Calculated properties

r2SCAN predicts that CaRuInGe2 [P4/nmm] has a density of 6.30 g/cm³, an energy above competing phases of 122 meV/atom, a cohesive energy of 4.08 eV/atom and a states at Fermi level of 0.34 per eV per atom.

HSE06 gives BP3N6 [#1] a computed band gap of 5.40 eV.

r2SCAN predicts that CaPd2O2(SeO4) [#62] has a net moment of 0.00 μB per atom.

r2SCAN gives SrCu3 [#63] a density of 6.04 g/cm³, a cohesive energy of 3.35 eV/atom and a states at Fermi level of 0.363 per eV per atom.